Calculated properties

the product complex of the gas-phase ligand exchange IrH2F4 + AlH3 → IrH3F3 + AlH2F, doublet; ωB97X-D3(BJ); F-Al distance (additional bond between the two reactants): 1.80 Å; F-Al Mayer bond order (additional bond between the two reactants): 0.68; H-H distance (additional bond between the two reactants): 1.07 Å; H-H Mayer bond order (additional bond between the two reactants): 0.30; total Hirshfeld charge on the first reactant's atoms: -0.46 e; net spin population on the first reactant's atoms: 0.04